Simulation summary

## hexagonal boron nitride, Be_B–Be_B center, at the measured lattice, charge +1, spin 3/2, about C1 symmetry, nucleus: B with 3 N at 1.42 to 1.45 Å, 3.12 Å from the atom with the most spin
HSE results
¹¹B quadrupolar coupling constant C_Q: 3.68 MHz
electric field gradient asymmetry parameter: 0.12
net unpaired spin inside the atomic Voronoi polyhedron: -0.027 electrons
l = 0 projected spin population in the atom's PAW sphere: -0.006 electrons
PAW-sphere p spin population of the atom: -0.029 electrons